Simulation summary

The copper–aluminum complex (Cu(Zn)–Al(Zn)) in zincite (zinc oxide) (most stable configuration of each charge state) was studied in HSE (remark: not checked against measurements), where its change in defect formation energy at -1.5% volumetric strain under hydrostatic deformation, charge state +1, Fermi level at the VBM equals -35 meV, its change in defect formation energy at +1.5% volumetric strain under hydrostatic deformation, charge state +1, Fermi level at the VBM equals 32 meV, its ΔE_form (-2% biaxial strain, (001) plane, q = +1, EF at VBM) equals 9 meV, its ΔE_form (+2% biaxial strain, (001) plane, q = +1, EF at VBM) equals -18 meV, its formation energy at -1% strain under [100] uniaxial stress relative to the unstrained crystal, charge state +1, energetically most favourable orientation, Fermi level at the valence band maximum equals 12 meV and its formation energy at +1% strain under [100] uniaxial stress relative to the unstrained crystal, charge state +1, energetically most favourable orientation, Fermi level at the valence band maximum equals 0 meV.

Within HSE, phosphorus incorporated on the selenium sublattice in zinc-blende ZnSe (most stable configuration of each charge state) (remark: not checked against measurements) is found to have a change in defect formation energy at -1.5% volumetric strain under hydrostatic deformation, charge state +1, Fermi level at the VBM of 96 meV, a change in defect formation energy at +1.5% volumetric strain under hydrostatic deformation, charge state +1, Fermi level at the VBM of -100 meV, a formation energy shift for q = +1 at EF = EV under -2% in-plane biaxial strain on (001), energetically preferred orientation of -8 meV, a formation energy shift for q = +1 at EF = EV under +2% in-plane biaxial strain on (001), energetically preferred orientation of -99 meV, a formation energy at -1% strain under [110] uniaxial stress relative to the unstrained crystal, charge state +1, energetically most favourable orientation, Fermi level at the valence band maximum of 5 meV and a formation energy at +1% strain under [110] uniaxial stress relative to the unstrained crystal, charge state +1, energetically most favourable orientation, Fermi level at the valence band maximum of -31 meV.

The strontium–carbon complex (Sr(Hf)–C(O)) in HZO (HfZrO₄) in #7 (ordered phase of the alloy, minimum-energy defect configuration at each q) was studied in HSE (remark: not checked against measurements), where its ΔEf (q = 0) at a hydrostatic volume change ΔV/V0 = -1.5% equals 367 meV, its ΔEf (q = 0) at a hydrostatic volume change ΔV/V0 = +1.5% equals -357 meV, its formation energy at -2% (001) biaxial strain relative to the unstrained crystal, q = 0 equals 736 meV, its formation energy at +2% (001) biaxial strain relative to the unstrained crystal, q = 0 equals -756 meV, its change in defect formation energy at -1% strain under uniaxial stress along [100], charge state 0 equals 32 meV and its change in defect formation energy at +1% strain under uniaxial stress along [100], charge state 0 equals -33 meV.

Within HSE, Bi on Si's site next to interstitial Cl in diamond cubic Si in Fd-3m (in its lowest form at each charge) is found to have a ΔEf (q = 0) at a hydrostatic volume change ΔV/V0 = -1.5% of 301 meV, a ΔEf (q = 0) at a hydrostatic volume change ΔV/V0 = +1.5% of -296 meV, a formation energy relative to the unstrained crystal at -2% biaxial strain in the (001) plane, most stable orientation, defect charge 0 of 438 meV and a strain-induced shift in formation energy for the lowest-energy defect orientation, uniaxial stress along [110], -1% strain, q = 0 of 58 meV.